gaseous NbPhF4⁻, doublet, anion of: tetrafluoro(phenyl)niobium
functional: ωB97X-D3(BJ)
maximum bond angle θ(F-Nb-F): 179 degrees